Calculated properties

LaAuOS (Cmme) by MS0 -> hole mass (harmonic mean over directions) 0.292 m_e